DFT results

Au$_2$GaInTe$_4$ [P1] by r2SCAN+D3(BJ) (remark: doubtful: the cell and its end members may not have kept one structure) -> mixing energy relative to AuGaTe$_2$ and AuInTe$_2$ in the P1 structure -19.60 meV per atom